At the DFT-PBEsol level, GaNiRu2Sc4 (space group R-3m) shows an atomic volume of 16.3 Å³/atom. According to MEAM (force field), Ni7Pt5 (space group P2) has a compression modulus of 224 GPa. At the vdW-DF2 level, AgZr2 (space group I4/mmm) shows a calculated energy gap of 0.00 eV. According to PET-OMat-S (machine-learned potential), Fe3Cd (space group Pm-3n) has an atomic volume of 14.0 Å³/atom. According to SCAN+rVV10, CaEuFe4Si4 (space group Cmmm) (remark: doubtful: the average over energy may be far from the value at the Fermi level itself, and can even change the other way) has a D(E) averaged from about 0.2 eV below to about 0.2 eV above E_F of 0.933 states/eV per atom. According to SOGGA, As6Ba3Ir3NiRu2 (space group F222) has a calculated energy gap of 0.00 eV. When unstrained BeO (P63mc) is measured, the band gap is 10.6 eV. According to hybrid DFT (HSE06), beryllium monoxide (BeO) (space group P42/mnm) (+3% biaxial strain parallel to (100)) has a calculated energy gap of 8.72 eV. According to rev-vdW-DF2, PtS2Se2Ti (space group P-3m1) has an enthalpy of formation of -0.85 eV atom⁻¹.